Calculated properties

- InKO2 (space group R-3m): optPBE-vdW atomic volume 17.6 Å³/atom
- stannite ZnAg2SiSe4, (001) biaxial strain, ε∥ = -1.5%, ε⊥ = 0: HSE calculated direct gap Eg,dir 1.598 eV, strain energy per atom 4.239 meV/atom, mean in-plane stress σ∥ (positive = tensile) -1.841 GPa
- tetragonal LuLiF4: r²SCAN threshold energy for strong absorption (10 per micrometer) 8.904 eV, reflectance at 589 nm 4.262 %, refractive index at 589 nm 1.520, 589 nm extinction coefficient 0.000, refractive index at 193 nm 1.639, 193 nm extinction coefficient 0.000 [observed: refractive index = 1.468 (scheelite, at 632.8 nm, in the basal plane, 300 K)]
- BiSeI (space group P21/m), -0.5% biaxial strain in the (100) plane: r2SCAN+D3(BJ) d_max from I to its first coordination shell 3.306 Å, out-of-plane strain ε⊥ for the (100) orientation 0.700 %
- MnNi2Sb (space group P4/mmm), on the lattice of MnNi2As: r²SCAN near-Fermi-level density of states (DOS, window half-width ≈ 0.4 eV) 0.523 states/eV per atom, maximum spin magnetic moment on a single atom 3.382 μB
- scheelite-type BaWO4 (space group I41/a), started as C2/c: r²SCAN (remark: doubtful: a label or description may not fit the structure that was computed) atomic volume 16.9 Å³/atom
- ordered NiZr0.5Ti0.5 (space group C2/m): r²SCAN atomic volume 15.1 Å³/atom
- NiPtTi2Si2 (space group R3m): DFT-LDA atomic volume 15.1 Å³/atom
- InZnSiN3 (space group Cc): r²SCAN average electron effective mass 0.25 mₑ
- BiSbSe2Te (space group P3m1): HSE06+D3(BJ) atomic volume 28.4 Å³/atom
- RuCrMo2N4 (space group P-3m1): r²SCAN ΔHf -0.24 eV/atom
- La2Hf2O5Se2 (space group I4/mmm), +1.5% biaxial strain in the (001) plane, other dimensions held: r²SCAN calculated band-gap energy 2.43 eV
- Pd3PtFe4 (space group P4/mmm), keeping the Fe4CoPd3 lattice: r²SCAN calculated band-gap energy 0.00 eV
- ordered MgSb0.5As1.5 (space group Cmc21), pressure: 2 GPa: HSE cell length a 12.73 Å, lattice parameter b 7.280 Å, lattice parameter c 6.866 Å, calculated density 4.125 g/cc, avg. NN distance rNN 2.550 Å, shortest Sb–neighbor distance in the first coordination shell 2.520 Å
- LaWO4 (space group Cmmm): GGA-PBEsol near-Fermi-level density of states (DOS, window half-width ≈ 0.2 eV) 0.386 states/eV per atom, GH 49.93 GPa, VRH Young's modulus 136.7 GPa, VRH Poisson's ratio 0.369, polycrystalline longitudinal sound velocity 5.656 km s⁻¹, shear sound speed (polycrystalline) 2.580 km s⁻¹
- CuCoRh4Ru2 (space group C222): r²SCAN magnetization M 0.43 Bohr magnetons per atom
- SrB2PtO6 (space group R-3), biaxial ε∥ = -1.2%, (0001) plane: GGA-PBEsol average electron effective mass 2.48 mₑ
- MoSnGe2 (space group Pmc21): DFT-LDA near-Fermi-level density of states (DOS, window half-width ≈ 0.2 eV) 0.272 states/eV per atom
- CoAlCl6 (space group C2/m): rev-vdW-DF2 atomic volume 21.0 Å³/atom
- ZrBaN2 (space group R-3m): WC near-Fermi-level density of states (DOS, window half-width ≈ 0.2 eV) 0.170 states/eV per atom, average vF 2.837 10⁵ m/s
- La2CCl2 (space group P-3m1): rVV10 elastic tensor component C13 18.84 GPa, elastic tensor component C33 38.09 GPa, elastic tensor component C44 12.49 GPa, VRH Poisson's ratio 0.284
- NiSeTe (space group P213): SOGGA atomic volume 18.3 Å³/atom
- CdCs2F4 (space group I4/mmm): HSEsol elastic tensor component C44 9.77 GPa, VRH Poisson's ratio 0.327, polycrystalline longitudinal sound velocity 3.378 km s⁻¹, shear sound speed (polycrystalline) 1.713 km s⁻¹, elastic Debye temperature θD 208.8 K
- ordered K2Na0.5Li0.5BP2 (space group Cm): HSE threshold energy for strong absorption (10 per micrometer) 2.996 eV, reflectance at 589 nm 17.64 %, refractive index at 589 nm 2.448, 589 nm extinction coefficient 0.000, refractive index at 193 nm 1.776, 193 nm extinction coefficient 1.169
- CeBaGe2 (space group Cmcm): GGA-PBEsol atomic volume 27.7 Å³/atom
- Fe5ZrTa4 (space group P4/mmm), pressure: 6 GPa: r2SCAN+rVV10 magnetization M 0.41 Bohr magnetons per atom
- Sn2Te5 (space group C2/m): LAK calculated direct gap Eg,dir 0.708 eV
- Pd6ZnTa (space group P-6m2): BLYP near-Fermi-level density of states (DOS, window half-width ≈ 0.2 eV) 0.301 states/eV per atom
- Ti2F3Br3 (space group Amm2): rev-vdW-DF2 atomic volume 23.0 Å³/atom
- RbLiGeF6 (space group P312), +1% biaxial strain in the (11-20) plane: PBEsol+D3 atomic volume 15.2 Å³/atom
- SnMg6SiNF (space group F-43m), -2.4% uniaxial deformation along [111], cell otherwise fixed: GGA-PBEsol calculated band-gap energy 0.00 eV
- Ag3TaSSe3 (space group R3m), +1% biaxial strain in the (11-20) plane: GGA-PBEsol atomic volume 28.2 Å³/atom